- monoclinic Pt10 Ti1 Zr1 (C2/m, #12): EAM (force field) bulk modulus B<sub>0</sub> 204 GPa